Simulation summary

## Nb₂CN [R3̄m], (101̄0)-oriented surface, 4.5-Å-thick slab
DFT-r2SCAN results
density of states within about 0.2 eV of the Fermi level: 0.589 states/eV per atom

## SrBi3 [Pm-3m], (111) surface, 11.5 Å film
revPBE+D3(BJ) results
density of states within about 0.2 eV of the Fermi level: 0.672 states/eV per atom